Ge-terminated Si(001)-(2×1), clean apart from the reaction site, with Ge as the top atomic layer, reaction BCl* → B* + Cl* (decomposition of an adsorbed fragment; the group's Cl moves to a surface Ge atom that is three or more bonds from its site) bridging neighbouring atoms of two dimers in one row (Ge and Ge), lateral cell area of 2.36 nm²; r2SCAN+rVV10 (remark: the surface rearranged as it relaxed); length of the new Cl-Ge bond in the product 2.21 Å